| crystal | symmetry | system | functional | average volume per atom [A^3/atom] |
|---|---|---|---|---|
| SrCaNb2O6 | Pmn2_1 | +0.75% [010] uniaxial strain | r2SCAN meta-GGA | 12.7 |